DFT results

Within HSE06 hybrid DFT, a Sn_Bi center in La2AsBi in R-3m, No. 166 (1 out of 7) is found to have an electronic DOS in a window of about ±0.4 eV centered on the Fermi energy of 0.247 states/eV per atom.
A neutral Ni interstitial in Ni3Ga7 in Im-3m (40-atom cell) was studied in r2SCAN meta-GGA, where its electronic DOS in a window of about ±0.4 eV centered on the Fermi energy equals 0.274 states/eV per atom.
Within HSE06+D3(BJ), a neutral Sn-on-Ti antisite in TiSnSe2Te2 in P2/m (24-atom cell) is found to have an electronic DOS in a window of about ±0.4 eV centered on the Fermi energy of 0.248 states/eV per atom.
A V_O^{0} center (next to 4 Mg and 2 Mn) in Mg6CrMnO8 in P4/mmm, No. 123 (32-atom simulation cell) was studied in PBEsol+U, where its electronic DOS in a window of about ±0.4 eV centered on the Fermi energy equals 0.099 states/eV per atom, its spin polarization ratio near the Fermi energy equals -18.00 %, its total spin magnetic moment of the cell equals 17.55 μ_B and its maximum site-projected spin moment equals 4.499 μ_B.
FeSN in Pmn21 was studied in r2SCAN meta-GGA, where its electronic DOS in a window of about ±0.4 eV centered on the Fermi energy equals 0.213 states/eV per atom, its spin polarization ratio near the Fermi energy equals -42.49 %, its G_VRH equals 155.1 GPa, its VRH Young's modulus equals 368.8 GPa, its highest phonon frequency at q = 0 for the cell used in the calculation equals 748.9 cm^-1 and its maximum site-projected spin moment equals 0.844 μ_B.
Within HSE06 hybrid DFT, Ge substituting for Si in Pd5SnSi in P4/mmm (1 in 4) is found to have an electronic DOS in a window of about ±0.4 eV centered on the Fermi energy of 0.159 states/eV per atom.
Within HSEsol, CuGa4AlO8 in F-43m, No. 216 is found to have an electronic DOS in a window of about ±0.4 eV centered on the Fermi energy of 0.035 states/eV per atom.
Nb4Ru5Co in C2/m, No. 12 was studied in DFT (PBEsol), where its electronic DOS in a window of about ±0.4 eV centered on the Fermi energy equals 0.683 states/eV per atom.
A H_i^{0} center in CoPd7 in Fm-3m, No. 225 (32-atom simulation cell) was studied in HSE06 hybrid DFT, where its electronic DOS in a window of about ±0.4 eV centered on the Fermi energy equals 0.478 states/eV per atom, its spin polarization ratio near the Fermi energy equals -60.03 %, its total spin magnetic moment of the cell equals 19.55 μ_B and its maximum site-projected spin moment equals 2.592 μ_B.
Within LAK, an Au_Pd center in L10 PdHg (with 25% gold) is found to have an electronic DOS in a window of about ±0.4 eV centered on the Fermi energy of 0.324 states/eV per atom.
A Fe_Ru center in NbRu2Cu in P4/mmm, No. 123 (1 out of 16) was studied in r2SCAN meta-GGA (remark: doubtful: the cells may be in different spin or electronic states, so their differences needn't come from the stated change), where its electronic DOS in a window of about ±0.4 eV centered on the Fermi energy equals 0.724 states/eV per atom.
NbWV2S8 in Imm2, No. 44 was studied in HSE06+D3(BJ) (remark: doubtful: the cell isn't fully relaxed), where its electronic DOS in a window of about ±0.4 eV centered on the Fermi energy equals 0.178 states/eV per atom, its spin polarization ratio near the Fermi energy equals 5.05 % and its maximum site-projected spin moment equals 1.047 μ_B.